Computed values

## splitting of the Zr–N bond of Zr(OH)₃-NH₂ (a molecular model of the oxidised surface of zirconium nitride) on reaction with HCl in water, 3 additional explicit water molecules, 1 M preassociated etchant, incoming ligand binds to the metal first
r2SCAN-D4/SMD//B3LYP-D4 results
remark: this method missed its lab check; includes the metal's uptake of water; the metal may hold too few waters
ΔG‡_TS2 vs. infinitely separated reactants, Zr-O formation with Zr-N scission, 25 °C: -81.1 kJ mol⁻¹

## amorphous Ga-Zn-O with Ga:Zn = 2:1, O atom (bonded to 2 Ga and 1 Zn; to 3 Ga without the defect; 1.75 Å from the defect) at an O vacancy (charge +2; the missing O was bonded to 2 Ga and 1 Zn; nearest metals Zn at 1.9 Å, Ga at 2.5 Å, Ga at 2.8 Å, Ga at 2.8 Å and Ga at 3.2 Å)
LAK on r2SCAN geometries results
remark: such values missed their lab check; a learned potential made the glass
C_Q(¹⁷O): 5.20 MHz

## Ru(0001) (clean), band of the symmetric W-F stretch of F bonded to W (one mode per cell) at the reacting site before the step WF4* → WF3* + F* (earlier: WF6 dissociates at its bond to F, then the fragment gives F to the face), A_cell = 1.0 nm²
rev-vdW-DF2 results
remark: such values missed their lab check in r2SCAN+rVV10
harmonic frequency: 670 1/cm

## monoclinic ZrO2 (space group P21/c), F on O's site next to interstitial F, charge -1, spin 1/2, on the O site with 3 Zr at a mean 2.09 Å, about C1 symmetry, nucleus: O with 4 Zr at 2.13 to 2.30 Å, 2.3 Å from the atom with the most spin
r2SCAN on HSE06 geometries results
¹⁷O C_Q: -0.88 MHz
net unpaired spin inside the atomic Voronoi polyhedron: 0.033 electrons